tetragonal Ta4CoP (I422, no. 97), C_P, 1 in every 4 substituted by r²SCAN+SOC => density of states within about 0.4 eV of the Fermi level 0.615 states/eV per atom
tetragonal ZrTa2Nb3(110) surface (P4/mmm, no. 123), t_film = 7.0 Å by HSEsol => calculated band gap 0.00 eV
Ba3Se2Po (P-3m1), (11-20) surface, 9.5 Å film by r²SCAN => ionization energy 3.98 eV
orthorhombic ThCrS3(001) surface (Pnma, no. 62), t_film = 8.8 Å by HSE06 (remark: not the ground state) => net moment 0.80 μB/atom
monoclinic SrV3O8(110) surface (C2/m, no. 12), t_film = 14.0 Å by HSE06 => ionization energy 6.50 eV
tetragonal ScPd5S (P4/mmm, no. 123), Sc_i^{×}, 28-atom supercell by r²SCAN => largest shift of a host atom 0.114 Å
L12 TiPt3 (Pm-3m), La substituting for Ti, 1 in 8 by HSE12s => density of states within about 0.4 eV of the Fermi level 0.208 states/eV per atom
tetragonal Pb4GeSe5 (I4, no. 79) by r²SCAN => mean electron mass 0.25 m_e